Computed values

trisilylamine adsorbed on hydroxylated wurtzite ZnO(0001), with 5.6 bridging OH per nm², coverage 0.92 × 10¹⁴ cm⁻², molecular state | rev-vdW-DF2//r2SCAN+rVV10 (remark: not checked against measurements; the slab has an unscreened polarization field; at best metastable, as a reacted form is lower in r2SCAN+rVV10; a bond of the surface opens) | electronic adsorption energy ΔE_ads, exothermic negative: -1.17 eV
NO on PF3-precovered Rh(111) (3.0 PF3/nm²), 1.01 nm² surface supercell | r2SCAN+rVV10//rev-vdW-DF2 (remark: the same calculation in rev-vdW-DF2 missed its lab check on clean surfaces; the slab's lower magnetic state isn't used) | adsorbate binding energy (negative = attractive): -2.75 eV | change in adsorption energy relative to the clean surface (positive = weaker binding): 0.01 eV
Cl2 adsorbed on hydroxylated bixbyite In2O3(111), with 3.4 bridging OH per nm², coverage 0.56 per nm², intact | RPBE-D3//r2SCAN+rVV10 (remark: not checked against measurements; partly dissociated, with a bond stretched by over 18%; a bond of the surface opens) | electronic adsorption energy ΔE_ads, exothermic negative: -0.63 eV
H2 on the N(CH3)2-modified Al3Ta(110) slab (aluminum termination, initial N(CH3)2 surface density 3.6 per nm²), 1.4 nm² surface supercell | r2SCAN+rVV10//rev-vdW-DF2 (remark: the same calculation in rev-vdW-DF2 missed its lab check on clean surfaces) | adsorbate binding energy (negative = attractive): -0.06 eV | change in adsorption energy relative to the clean surface (positive = weaker binding): -0.01 eV
HCOOH on Cp-precovered Ir(211) (1.6 Cp/nm²), 1.82 nm² surface supercell | r2SCAN+rVV10//rev-vdW-DF2 (remark: the same calculation in rev-vdW-DF2 missed its lab check on clean surfaces) | adsorbate binding energy (negative = attractive): -1.29 eV
XeF2 adsorbed on fluorinated rutile SnO2(110), with 4.7 terminal F and 4.7 bridging F per nm², coverage 0.78 per nm², intact | HSE06-D3//r2SCAN+rVV10 (remark: not checked against measurements; depends on the slab's thickness) | electronic adsorption energy ΔE_ads, exothermic negative: -0.44 eV
Ru(chd)(CO)3 adsorbed on Al-terminated RuAl(100) precovered with 16.1 H per nm², 1.61 nm² cell, chd: 1,3-cyclohexadiene | r2SCAN+rVV10//rev-vdW-DF2 (remark: the same calculation in rev-vdW-DF2 missed its lab check on clean surfaces) | adsorbate binding energy (negative = attractive): -2.13 eV | change in adsorption energy relative to the clean surface (positive = weaker binding): -0.96 eV
O2 on InP(100)(2×2) terminated by P dimers carrying one H per dimer, coverage 0.72 × 10¹⁴ cm⁻², molecular state | ωB97M-V//r2SCAN+rVV10 (remark: not checked against measurements; a bond of the surface opens) | electronic adsorption energy ΔE_ads, exothermic negative: -1.57 eV
CH3 adsorbed on the CH2CHCH2-precovered (2.9 nm⁻²), Al/Ir-terminated IrAl(110) surface, 1.02 nm² surface supercell | RPBE//rev-vdW-DF2 (remark: the same calculation in rev-vdW-DF2 missed its lab check on clean surfaces) | adsorbate binding energy (negative = attractive): -1.49 eV | change in adsorption energy relative to the clean surface (positive = weaker binding): 0.08 eV
AlCl3 adsorbed on Al-terminated θ-CuAl2(001) precovered with 2.2 acac per nm², 1.83 nm² cell, acac: acetylacetonate | r2SCAN+rVV10//rev-vdW-DF2 (remark: the same calculation in rev-vdW-DF2 missed its lab check on clean surfaces; the surface itself rearranges; the layer rearranges into a lower form than its reference) | adsorbate binding energy (negative = attractive): -1.76 eV
F2 adsorbed on fluorinated anatase TiO2(101), with 5.2 terminal F and 5.2 bridging F per nm², coverage 0.86 × 10¹⁴ cm⁻², molecular state | rev-vdW-DF2//r2SCAN+rVV10 (remark: not checked against measurements; at best metastable, as a reacted form is lower in r2SCAN+rVV10) | electronic adsorption energy ΔE_ads, exothermic negative: -0.08 eV
CH3 on Cl-covered, Si-terminated TiSi2(111) (C54 phase, Cl coverage 10.3 nm⁻²), 1.36 nm² surface supercell | rev-vdW-DF2 (remark: this method missed its lab check on clean surfaces; the surface itself rearranges; the layer rearranges into a lower form than its reference; an adsorbed state may be short-lived; the layer has a lower arrangement that the search missed; may include a further rebuilding of the surface) | adsorbate binding energy (negative = attractive): -1.86 eV
adsorbed B2H6 on a bare β-Si3N4 (0001) surface, coverage 0.67 × 10¹⁴ cm⁻², molecular state | RPBE-D3//r2SCAN+rVV10 (remark: not checked against measurements; the surface is metastable, as it has a lower form; at best metastable, as a reacted form is lower in r2SCAN+rVV10) | electronic adsorption energy ΔE_ads, exothermic negative: -0.72 eV
MoF5 adsorbed on the Mo-precovered (19.4 nm⁻²), Si-terminated (112) surface of tetragonal MoSi2, 1.24 nm² surface supercell | RPBE//rev-vdW-DF2 (remark: the same calculation in rev-vdW-DF2 missed its lab check on clean surfaces; the surface itself rearranges; an adsorbed state may be short-lived; it may split as it lands) | adsorbate binding energy (negative = attractive): -4.64 eV | change in adsorption energy relative to the clean surface (positive = weaker binding): -2.91 eV
AlH3(N(CH3)3) adsorbed on Ru(0001) precovered with 9.8 O per nm², 1.02 nm² cell | rev-vdW-DF2 (remark: this method missed its lab check on clean surfaces; it may split as it lands) | adsorbate binding energy (negative = attractive): -3.64 eV | change in adsorption energy relative to the clean surface (positive = weaker binding): 0.52 eV
H2O adsorbate on D0₂₃-type ZrAl3(110), Al termination | r2SCAN+rVV10//rev-vdW-DF2 (remark: the same calculation in rev-vdW-DF2 missed its lab check) | adsorbate binding energy (negative = attractive): -0.68 eV
AlH3(N(CH3)3) adsorbed on Al/Ni-terminated NiAl(110) precovered with 3.0 Me-amd per nm², 1.64 nm² cell, Me-amd: N,N'-dimethylacetamidinate | rev-vdW-DF2 (remark: this method missed its lab check on clean surfaces) | adsorbate binding energy (negative = attractive): -0.41 eV
MoOCl4 on NH-precovered Mo(321) (10.8 NH/nm²), 1.11 nm² surface supercell | r2SCAN+rVV10//rev-vdW-DF2 (remark: the same calculation in rev-vdW-DF2 missed its lab check on clean surfaces; the layer rearranges into a higher form than its reference, and a lower one may exist; a pose with a barely broken bond is lower; an adsorbed state may be short-lived) | adsorbate binding energy (negative = attractive): -4.63 eV
Si3H8 adsorbed on the PF3-precovered (4.3 nm⁻²), Co/Si-terminated CoSi(100) surface, 1.17 nm² surface supercell | r2SCAN+rVV10//rev-vdW-DF2 (remark: the same calculation in rev-vdW-DF2 missed its lab check on clean surfaces; the slab's lower magnetic state isn't used) | adsorbate binding energy (negative = attractive): -1.38 eV
SiCl2 adsorbed on O-precovered (11.8 nm⁻²) Si-terminated Mo3Si(110), 1.35 nm² surface supercell | RPBE//rev-vdW-DF2 (remark: the same calculation in rev-vdW-DF2 missed its lab check on clean surfaces; the surface itself rearranges; the layer rearranges into a higher form than its reference, and a lower one may exist; the layer has a lower arrangement that the search missed) | adsorbate binding energy (negative = attractive): -1.03 eV | change in adsorption energy relative to the clean surface (positive = weaker binding): 0.63 eV
ZrCl4/fluorinated hexagonal La2O3(0001), 15.0 nm⁻² F, coverage 0.83 × 10¹⁴ cm⁻², molecular state | HSE06-D3//r2SCAN+rVV10 (remark: not checked against measurements; one of several forms of this termination; the surface is metastable, as it has a lower form; a bond of the surface opens) | electronic adsorption energy ΔE_ads, exothermic negative: -1.98 eV
BCl3 on α-Al2O3(0001) after chlorination, with terminal Cl at 5.1/nm² and bridging OH at 5.1/nm², coverage 0.73 × 10¹⁴ cm⁻², molecular state | ωB97M-V//r2SCAN+rVV10 (remark: not checked against measurements) | electronic adsorption energy ΔE_ads, exothermic negative: -0.24 eV
SiHCl3 on Si(111) terminated by one Cl atom per surface Si atom, coverage 0.87 × 10¹⁴ cm⁻², molecular state | rev-vdW-DF2//r2SCAN+rVV10 (remark: not checked against measurements) | electronic adsorption energy ΔE_ads, exothermic negative: -0.27 eV
NF3 on GaN(0001) with 75% of top Ga sites capped by OH and 25% by H2O, coverage 0.95 × 10¹⁴ cm⁻², molecular state | r2SCAN+rVV10 (remark: not checked against measurements; the slab has an unscreened polarization field; the surface is metastable, as it has a lower form; at best metastable, as a reacted form is lower in r2SCAN+rVV10) | electronic adsorption energy ΔE_ads, exothermic negative: -0.23 eV
atomic Cl adsorbed on Si-terminated IrSi(011) (axes b < a < c) precovered with 2.5 CH2CHCH2 per nm², 1.57 nm² cell | r2SCAN+rVV10//rev-vdW-DF2 (remark: the same calculation in rev-vdW-DF2 missed its lab check on clean surfaces) | adsorbate binding energy (negative = attractive): -3.18 eV | change in adsorption energy relative to the clean surface (positive = weaker binding): 0.62 eV
Cl2 adsorbed on bare GaAs(110), coverage 0.74 per nm², intact | ωB97M-V//r2SCAN+rVV10 (remark: the same calculation in r2SCAN+rVV10 missed its lab check; at best metastable, as a reacted form is lower in r2SCAN+rVV10) | electronic adsorption energy ΔE_ads, exothermic negative: -0.01 eV
MoO2Cl2 on Ge(111) terminated by one Cl atom per surface Ge atom, coverage 0.80 × 10¹⁴ cm⁻², molecular state | rev-vdW-DF2//r2SCAN+rVV10 (remark: not checked against measurements) | electronic adsorption energy ΔE_ads, exothermic negative: -0.26 eV
adsorbed SiH3Cl on iPr-dad-precovered (0.6 nm⁻²) Ni/Si-terminated NiSi(111), 1.54 nm² cell, iPr-dad: 1,4-diisopropyl-1,4-diazabutadiene | optB88-vdW//rev-vdW-DF2 (remark: the same calculation in rev-vdW-DF2 missed its lab check on clean surfaces; an adsorbed state may be short-lived) | adsorbate binding energy (negative = attractive): -0.46 eV
AsH3 adsorbed on the clean In0.5Ga0.5As(110) surface, coverage 0.69 × 10¹⁴ cm⁻², molecular state | r2SCAN+rVV10 (remark: this method missed its lab check; the alloy is an ordered stand-in) | electronic adsorption energy ΔE_ads, exothermic negative: -0.64 eV
AlMe2(OiPr) adsorbed on bare TiN(111), ending in Ti, coverage 1.08 per nm², intact | rev-vdW-DF2 (remark: the same calculation in r2SCAN+rVV10 missed its lab check; the program warned about an electronic state; may include a change of the slab's magnetic state; counts from the monomer, though the vapour can be largely dimers; at best metastable, as a reacted form is lower in r2SCAN+rVV10) | electronic adsorption energy ΔE_ads, exothermic negative: -2.90 eV
(CH3)3CNH2/Pt(111) | r2SCAN+rVV10//rev-vdW-DF2 (remark: the same calculation in rev-vdW-DF2 missed its lab check) | adsorbate binding energy (negative = attractive): -1.82 eV | formation energy relative to CH4(g), NH3(g) and H2(g): 1.11 eV
atomic Cl adsorbed on Si-terminated MnP-type RhSi(011) (axes b < a < c) precovered with 8.8 Cl per nm², 1.58 nm² cell | optB88-vdW//rev-vdW-DF2 (remark: the same calculation in rev-vdW-DF2 missed its lab check on clean surfaces) | adsorbate binding energy (negative = attractive): -2.68 eV | change in adsorption energy relative to the clean surface (positive = weaker binding): 0.95 eV